compound & case & theory & remark & result \\
\hline
Br loss from SiBr$_2$N(CH$_3$)$_2$* to give SiBrN(CH$_3$)$_2$* and Br* on the Si-terminated (210) facet of HfSi (axis convention b < c < a) & - & harmonic transition-state theory on r2SCAN+rVV10//rev-vdW-DF2 & the same calculation in rev-vdW-DF2 missed its lab check on barriers; no saddle was found on the path & log10 of the reverse rate constant in s⁻¹ at 300 °C, per site at unit coverages 4.7 \\
reaction Rh(EtCp)(cod)* + O* → Rh(cyclo[CH2CH2CHCHCH2CHCHCH])(EtCp)* + OH* on Rh(111) & cod: 1,5-cyclooctadiene & harmonic transition-state theory on r2SCAN+rVV10//rev-vdW-DF2 & the same calculation in rev-vdW-DF2 missed its lab check on barriers; an adsorbate's ring lies on the surface, and has nearly left its metal; the slab's lower magnetic state isn't used & log10 of the reverse rate constant in s⁻¹ at 300 °C, per site at unit coverages -13.6 \\
MoO$_2$(CH$_3$)I(a) → MoO$_2$I(a) + CH$_3$(a) on the molybdenum (111) surface & - & harmonic transition-state theory on rev-vdW-DF2 & this method missed its lab check on barriers; a pose with a barely broken bond is lower & log10 of the reverse rate constant in s⁻¹ at 300 °C, per site at unit coverages 9.9 \\
Al(CH$_3$)$_3$F* → Al(CH$_3$)$_3$* + F* on Al/Ru-terminated RuAl(110) & - & harmonic transition-state theory on optB88-vdW//rev-vdW-DF2 & the same calculation in rev-vdW-DF2 missed its lab check on barriers; only an estimate, as no saddle converged & log10 of the reverse rate constant in s⁻¹ at 300 °C, per site at unit coverages 9.6 \\
reaction Hf(CH3O)(MeCp)2(NH)* + H* → Hf(MeCp)2(NH)* + CH3OH* on Hf/N-terminated HfN(100) & - & harmonic transition-state theory on rev-vdW-DF2 & this method missed its lab check on barriers; an adsorbate's ring lies on the surface, and has nearly left its metal; a much lower path may exist; only an estimate, as no saddle converged & log10 of the reverse rate constant in s⁻¹ at 300 °C, per site at unit coverages -2.6 \\
the reaction Ru(C2H5)(Cp)* → Ru(Cp)* + C2H5* on Ru(10-11) & - & harmonic transition-state theory on RPBE//rev-vdW-DF2 & the barrier may be too low, as DFT didn't follow the whole path; the barrier may be far too high, as the path may not begin at the reactant's lowest pose & log10 of the reverse rate constant in s⁻¹ at 300 °C, per site at unit coverages -1.8 \\
SiCl$_3$CH$_3$* → SiCl$_2$CH$_3$* + Cl* on Si/Ti-terminated Ti$_5$Si$_3$(0001) & - & harmonic transition-state theory on rev-vdW-DF2 & this method missed its lab check on barriers; the program warned about an electronic state; no saddle was found on the path & log10 of the reverse rate constant in s⁻¹ at 300 °C, per site at unit coverages -16.3; log10 of the reactive sticking coefficient at 300 °C 0.0 \\
elementary step Si$_3$H$_8$* → SiH$_3$SiH$_2$SiH$_2$* + H* on the Ni/Si-terminated NiSi(111) surface precovered by 1.9 acac nm⁻² & 1.54 nm² cell, acac: acetylacetonate & harmonic transition-state theory on optB88-vdW//rev-vdW-DF2 & the same calculation in rev-vdW-DF2 missed its lab check on clean surfaces' barriers & log10 of the reverse rate constant in s⁻¹ at 300 °C, per site at unit coverages 1.4; log10 of the unblocked reaction probability per gas-surface encounter at 300 °C (no blocking by the layer) -2.1 \\
SiH$_3$CH$_3$* → CH$_3$* + SiH$_3$* on tetragonal MoSi$_2$(112) (Si-terminated) with 16.9 F/nm² preadsorbed & in-plane cell area 1.24 nm² & harmonic transition-state theory on optB88-vdW//rev-vdW-DF2 & the same calculation in rev-vdW-DF2 missed its lab check on clean surfaces' barriers; the surface itself rearranges; the layer rearranges into a higher form than its reference, and a lower one may exist; the layer has a lower arrangement that the search missed; may include a further rebuilding of the surface & log10 of the reverse rate constant in s⁻¹ at 300 °C, per site at unit coverages -9.5 \\
reaction Si2H6* → 2 SiH3* on Ni-terminated δ-Ni2Si(100) (axes b < a < c) precovered with 2.9 CH2CHCH2 per nm² & in-plane cell area 1.05 nm² & harmonic transition-state theory on rev-vdW-DF2 & this method missed its lab check on clean surfaces' barriers; the layer rearranges into a higher form than its reference, and a lower one may exist; only an estimate, as no saddle converged & log10 of the reverse rate constant in s⁻¹ at 300 °C, per site at unit coverages 2.7; log10 of the unblocked reaction probability per gas-surface encounter at 300 °C (no blocking by the layer) 0.0 \\
reaction Al(CH3)2(Cp)* → Al(CH3)2* + (Cp)* on Al-terminated Ni2Al3(10-11) & - & harmonic transition-state theory on r2SCAN+rVV10//rev-vdW-DF2 & the same calculation in rev-vdW-DF2 missed its lab check on barriers & log10 of the reverse rate constant in s⁻¹ at 300 °C, per site at unit coverages 7.5; log10 of the reactive sticking coefficient at 300 °C 0.0 \\
reaction Ir(Me-amd)(CO)* → Ir(Me-amd)* + CO* on Si-terminated IrSi(011) (axes b < a < c) precovered with 15.3 Si per nm² & 1.57 nm² cell, Me-amd: N,N'-dimethylacetamidinate & harmonic transition-state theory on RPBE//rev-vdW-DF2 & the surface itself rearranges; the layer rearranges into a higher form than its reference, and a lower one may exist; the layer is metastable & log10 of the reverse rate constant in s⁻¹ at 300 °C, per site at unit coverages 8.1 \\
reaction Si2H6* → 2 SiH3* on Si-terminated tetragonal WSi2(112) precovered with 14.5 Si per nm² & in-plane cell area 1.24 nm² & harmonic transition-state theory on RPBE//rev-vdW-DF2 & the surface itself rearranges; the layer rearranges into a lower form than its reference; the search may have missed a lower arrangement of the layer & log10 of the reverse rate constant in s⁻¹ at 300 °C, per site at unit coverages -13.0 \\
the reaction CH3Cl* → CH3* + Cl* on Cu(111) & - & harmonic transition-state theory on RPBE//rev-vdW-DF2 & - & log10 of the reverse rate constant in s⁻¹ at 300 °C, per site at unit coverages 3.6; log10 of the reactive sticking coefficient at 300 °C -9.9 \\
CH$_3$C(CH)CH* → CH$_3$C(C)CH* + H* on Al/Cu-terminated θ-CuAl$_2$(101) & - & harmonic transition-state theory on rev-vdW-DF2 & this method missed its lab check on barriers & log10 of the reverse rate constant in s⁻¹ at 300 °C, per site at unit coverages 4.2 \\
step MoO* → Mo* + O* on the Si-terminated Mo$_3$Si(110) surface with a Si precoverage of 14.8 nm⁻² & in-plane cell area 1.35 nm² & harmonic transition-state theory on RPBE//rev-vdW-DF2 & the surface itself rearranges; the layer has a lower arrangement that the search missed; the barrier may be too high, as the path starts above the reactants' lowest state; the saddle has no imaginary mode on a rigid slab; a lower path, on which other bonds change too, may exist & log10 of the reverse rate constant in s⁻¹ at 300 °C, per site at unit coverages 2.1 \\
Si$_3$H$_8$* → SiH$_3$SiH$_2$SiH$_2$* + H* on CoSi$_2$(111), Si-terminated, 6.3 CH$_2$CHCH$_2$ nm⁻² precoverage & in-plane cell area 1.12 nm² & harmonic transition-state theory on r2SCAN+rVV10//rev-vdW-DF2 & the same calculation in rev-vdW-DF2 missed its lab check on clean surfaces' barriers; the surface itself rearranges; the layer rearranges into a higher form than its reference, and a lower one may exist; an adsorbed state may be short-lived; the barrier may be too high, as the path starts above the reactants' lowest state; the search may have missed a lower arrangement of the layer; a lower path may have been missed; only an estimate, as no saddle converged & log10 of the reverse rate constant in s⁻¹ at 300 °C, per site at unit coverages 8.6 \\
the reaction CoCp2* → Co(cyclo[CCHCHCHCH])(Cp)* + H* on Co/Si-terminated CoSi(100) & - & harmonic transition-state theory on r2SCAN+rVV10//rev-vdW-DF2 & the same calculation in rev-vdW-DF2 missed its lab check on barriers; an adsorbate's ring lies on the surface, and has nearly left its metal; the slab's lower magnetic state isn't used & log10 of the reverse rate constant in s⁻¹ at 300 °C, per site at unit coverages 0.6 \\
reaction CO$_2$* → CO* + O* on Ir(211) precovered with 7.3 CO per nm² & in-plane cell area 1.09 nm² & harmonic transition-state theory on r2SCAN+rVV10//rev-vdW-DF2 & the same calculation in rev-vdW-DF2 missed its lab check on clean surfaces' barriers; the layer rearranges into a higher form than its reference, and a lower one may exist; the layer has a lower arrangement that the search missed; the barrier may be too high, as the path starts above the reactants' lowest state; counts from the reactant's rearranged layer & log10 of the reverse rate constant in s⁻¹ at 300 °C, per site at unit coverages -1.1 \\
decomposition of adsorbed Si$_3$H$_8$ to adsorbed SiH$_3$SiHSiH$_3$ and adsorbed H on silicon-terminated C54 TiSi$_2$(111) with 5.9 preadsorbed iodine atoms per square nanometer & in-plane cell area 1.36 nm² & harmonic transition-state theory on r2SCAN+rVV10//rev-vdW-DF2 & the same calculation in rev-vdW-DF2 missed its lab check on clean surfaces' barriers; the surface itself rearranges; the layer rearranges into a higher form than its reference, and a lower one may exist; the layer has a lower arrangement that the search missed & log10 of the reverse rate constant in s⁻¹ at 300 °C, per site at unit coverages 3.9 \\
elementary step AlH(CH$_3$)$_2$* ⟶ AlH(CH$_3$)* + CH$_3$* on Al$_3$Ta(110) (Al termination) precovered with 3.6 N(CH$_3$)$_2$/nm² & in-plane cell area 1.4 nm² & harmonic transition-state theory on rev-vdW-DF2 & this method missed its lab check on clean surfaces' barriers; an adsorbed state may be short-lived; the layer rearranges into a higher form than its reference, and a lower one may exist; only an estimate, as no saddle converged & log10 of the reverse rate constant in s⁻¹ at 300 °C, per site at unit coverages 5.9 \\
SiH$_2$I$_2$(ads) → SiH$_2$I(ads) + I(ads) on Si-terminated PtSi(011), axes b < a < c, at an F precoverage of 5.1 nm⁻² & in-plane cell area 1.58 nm² & harmonic transition-state theory on rev-vdW-DF2 & this method missed its lab check on clean surfaces' barriers; the barrier may be too high, as the path starts above the reactants' lowest state; the surface itself rearranges; the layer rearranges into a higher form than its reference, and a lower one may exist & log10 of the reverse rate constant in s⁻¹ at 300 °C, per site at unit coverages 3.9; log10 of the unblocked reaction probability per gas-surface encounter at 300 °C (no blocking by the layer) -9.8 \\
elementary step AlH(CH$_3$)$_2$* → Al(CH$_3$)$_2$* + H* on CoAl(110) (Al/Co termination, CH$_3$ precoverage 6.6 nm⁻²) & in-plane cell area 0.91 nm² & harmonic transition-state theory on RPBE//rev-vdW-DF2 & the layer rearranges into a higher form than its reference, and a lower one may exist; an adsorbed state may be short-lived & log10 of the reverse rate constant in s⁻¹ at 300 °C, per site at unit coverages 12.2 \\
the reaction Cu(P(CH3)3)(acac)* → Cu(CH3C(O)CHC(CH2)O)(P(CH3)3)* + H* on Al/Cu-terminated η2-CuAl(001) (axes b < c < a) & acac: acetylacetonate & harmonic transition-state theory on rev-vdW-DF2 & this method missed its lab check on barriers; a bond is so stretched that an adsorbate may be little more than its pieces & log10 of the reverse rate constant in s⁻¹ at 300 °C, per site at unit coverages 1.7 \\